DFT results

| compound | case | functional | remark | mean energy of the majority-spin V d level in the conduction band (above the valence band edge) [eV] | bottom of the majority-spin V d level in the conduction band (above the valence band edge) [eV] | top of the majority-spin V d level in the conduction band (above the valence band edge) [eV] | filling of the majority-spin V d level in the conduction band [%] | share on V of the majority-spin V d level in the conduction band [%] |
|---|---|---|---|---|---|---|---|---|
| Si (Fd-3m) with V on 3.12% of the Si sites (1.5×10²¹ cm⁻³) | periodic array of neutral dopants, at the undoped r2SCAN lattice, no spin-orbit coupling | TASK on r²SCAN geometries | not checked against measurements; its carriers are neither clearly free nor bound; the valence band edge is ill-defined | 1.35 | 1.06 | 2.08 | 0.0 | 58 |
| Si-site-doped SiGe (F-43m) with 3.7×10²⁰ V atoms per cm³ (1.56% of that sublattice) | ordered alloy, periodic array of neutral dopants, at the undoped r2SCAN lattice, no spin-orbit coupling | LAK on r²SCAN geometries | not checked against measurements | 1.51 | 1.22 | 1.85 | 0.0 | 44 |
| 2H-phase WSe$_{2}$ (P63/mmc) with 12.5% substitution of V for W (dopant density 2.0×10²¹ cm⁻³) | bulk layered crystal, periodic array of neutral dopants, at the undoped r2SCAN+rVV10 lattice, no spin-orbit coupling | HSE06 on r²SCAN+rVV10 geometries | not checked against measurements; the valence band edge is ill-defined | 2.00 | 1.52 | 2.61 | 0.0 | 46 |
| Ge-site-doped SiGe (F-43m) with 3.7×10²⁰ V atoms per cm³ (1.56% of that sublattice) | ordered alloy, periodic array of neutral dopants, at the undoped r2SCAN lattice, no spin-orbit coupling | LAK on r²SCAN geometries | not checked against measurements | 1.50 | 1.21 | 1.82 | 0.0 | 43 |